1. Hg3Cd4Se3Te4 [No. 8], V_Se⁰ (site 2 of 3), 42-atom cell, μ_i = μ_i(pure element): rev-vdW-DF2 (remark: doubtful: it includes the strain energy of another functional's geometry) formation energy 1.5 eV
2. YAgS2 [C2/m], neutral S vacancy (site 2 of 2), 32-atom cell, from the pure elements: PET-OMat-S (machine-learned potential) formation energy 2.9 eV
3. tungsten chromium platinum nitride (WCr2PtN) [No. 123], V_W⁰, 40-atom cell, μ_i = μ_i(pure element): PBEsol formation energy 1.0 eV
4. sodium calcium iridium hydride (NaCaIrH6) [No. 216], V_Ir⁰, 72-atom cell, μ_i = μ_i(pure element): r2SCAN+D3(BJ)-ATM formation energy 9.4 eV
5. ordered TiMoS2.5Te1.5 [No. 156], V_Te⁰ (site 3 of 3), 36-atom cell, μ_i = μ_i(pure element): HSE06 (remark: doubtful: it includes the strain energy of another functional's geometry) formation energy 2.5 eV
6. ordered Hf0.25Zr0.5Ti0.25N [No. 156], V_N⁰ (next to 3 Hf and 3 Zr), 32-atom cell, μ_i = μ_i(pure element): optB88-vdW (remark: doubtful: it includes the strain energy of another functional's geometry) formation energy 4.0 eV
7. ordered Ga0.125Al0.875Sb [No. 8], O_i⁰, 32-atom cell, μ_i = μ_i(pure element): r2SCAN formation energy -1.4 eV
8. tantalum vanadium telluride (TaV3Te8) [No. 187], v_Te⁰ (site 2 of 4), 36-atom cell, μ_i = μ_i(pure element): LDA (remark: doubtful: it includes the strain energy of another functional's geometry) formation energy 1.8 eV